monoclinic Cs3Ca2PuO6 in C2/m, monoclinic was studied in r2SCAN, where its absolute value of the spin moment μS at the Pu site (SOC included) equals 2.70 μ_B and its total spin moment (SOC included) equals 2.85 μB per formula unit.
cubic CdPd3O4 in Pm-3n, cubic was studied in r2SCAN, where its cadmium 4d density of states at the Fermi energy per eV per cadmium atom equals 0.00, its palladium 4d density of states at the Fermi energy per eV per palladium atom equals 0.28 and its oxygen 2p density of states at the Fermi energy per eV per oxygen atom equals 0.051.
monoclinic BaLaInSe4 in P2_1/m, monoclinic was studied in r2SCAN+rVV10, where its first-order pressure coefficient of the electronic gap equals -92.5 meV/GPa, its calculated volume deformation potential of the band gap aV equals 3.18 eV and its incompressibility K equals 34.3 GPa.
Within r2SCAN+rVV10, orthorhombic Rb2TlHgCl5 in Cmcm, orthorhombic is found to have a mean Bader charge on rubidium atoms of 0.86 e, a mean Bader charge on thallium atoms of 0.69 e, a mean Bader charge on mercury atoms of 0.94 e and a mean Bader charge on chlorine atoms of -0.67 e.
tetragonal ordered Zr1.5Ti0.5Rh in P4mm, tetragonal was studied in r2SCAN, where its atomic volume equals 18.3 Å³/atom.
orthorhombic ZrFeZn in Imma, orthorhombic was studied in r2SCAN, where its atomic volume equals 15.8 Å³/atom.
Within r2SCAN, triclinic C17H15BF2N2O2 in P-1, triclinic is found to have an Eg (r2SCAN, no SOC) of 1.95 eV.
Within r2SCAN, monoclinic Sr3Mg2Au4 in C2/m, monoclinic is found to have an EFG tensor eigenvalue Vzz for Mg of -0.48 ×10²¹ V/m², an asymmetry parameter η of the Mg EFG tensor of 0.89, a size of the Mg NMR quadrupolar coupling CQ of 2.32 MHz and a highest Mg NQR frequency of 0.626 MHz.
Within r2SCAN, rhombohedral Ba2Rh6SnAs in R-3, rhombohedral is found to have a barium 5p occupation number per atom of 6.0, a centroid of the occupied Ba 5p PDOS (EF = 0) of -13.70 eV, a rhodium 4d occupation number per atom of 8.4, a centroid of the occupied Rh 4d PDOS (EF = 0) of -2.51 eV, a tin 5s occupation number per atom of 1.4 and a centroid of the occupied Sn 5s PDOS (EF = 0) of -8.15 eV.
Within r2SCAN shifted to the HSE06 gap, monoclinic KBe2P3O10 in C2/c, monoclinic is found to have a refractive index in the long-wavelength limit of 1.53, a high-frequency dielectric constant ε∞ of 2.33, a refractive index at a wavelength of 589 nm of 1.53, a long-wavelength refractive-index anisotropy of 0.007, a birefringence (λ = 589 nm) of 0.007 and an Abbe number Vd of 92.
Within HSE06, monoclinic C12H9I2N3Pb in Cc, monoclinic is found to have a calculated minimum direct band gap of 2.53 eV, a calculated energy gap including spin-orbit interaction of 2.35 eV and a calculated min. direct gap (incl. SOC) of 2.51 eV.
Cr4OF11 in P1 was studied in r2SCAN+U, where its conduction-band effective mass at 2° from [1−10] equals 1.6 m0 and its conduction-band effective mass at 6° from [110] equals 38 m0.
rhombohedral TlPuCl6 in R-3, rhombohedral was studied in r2SCAN+U, where its mean Tl Bader volume equals 33.1 Å3, its mean Pu Bader volume equals 16.8 Å3 and its mean Cl Bader volume equals 33.9 Å3.
Within r2SCAN, hexagonal Y2Ni2Te in P-6m2, hexagonal is found to have a formation energy of -0.85 eV/atom.
orthorhombic Ca3Pd3Sn in Cmcm, orthorhombic was studied in r2SCAN, where its intensity reflection coefficient at 450 nm equals 47 %, its intensity reflection coefficient at 550 nm equals 47 %, its intensity reflection coefficient at 633 nm equals 58 % and its intensity reflection coefficient at 650 nm equals 60 %.
Within r2SCAN+U, tetragonal MgMn2O4 in I4_1/a, tetragonal is found to have a size of the Mn NMR quadrupolar coupling CQ of 17.8 MHz, a highest Mn NQR frequency of 4.87 MHz, an EFG tensor eigenvalue Vzz for O of -3.31 ×10²¹ V/m², an asymmetry parameter η of the O EFG tensor of 0.54, a size of the O NMR quadrupolar coupling CQ of 2.05 MHz and a highest O NQR frequency of 0.585 MHz.